Computed values

Formula & Space group & Method & Result \\
\hline
orthorhombic ULiKS$_{3}$ & Cmcm, orthorhombic & DFT-r2SCAN & atomic volume 25 Å^3/atom \\
Na2TlFeO4 & P2/m & r²SCAN+U & density-of-states mass of conduction electrons 0.38 m0; effective density of states at the conduction band edge at 300 K 5.9e+18 cm⁻³; spacing of the two lowest conduction bands in the spin channel of the CBM 0.49 eV; effective mass (holes) 2.1 m0; density of states effective mass of holes 6.0 m0; N$_{V}$ (300 K) 3.7e+20 cm⁻³ \\